When Fe₂SnS₄ in P4̄2m is calculated with r2SCAN, the bulk modulus is 46 GPa. When Nb₂VGe₂ in P4/mbm is calculated with PBEsol, the bulk modulus is 190 GPa. When PdIn in Pm3̄m is calculated with PBEsol, the bulk modulus is 137 GPa. When W₅PtC₄ in P6̄m2 is calculated with r2SCAN, the bulk modulus is 363 GPa. We ran r2SCAN+U on RbCoMnO4 in P21/m and found that its bulk modulus is 94 GPa. When barium hexafluoroantimonate in P1̄ is calculated with r2SCAN+rVV10, the bulk modulus is 28 GPa. We ran r2SCAN+U on RbNiO₂ in C2/m and found that its bulk modulus is 38 GPa. We ran r2SCAN on LiMg₂AlS₄ in I4̄2m and found that its bulk modulus is 54 GPa.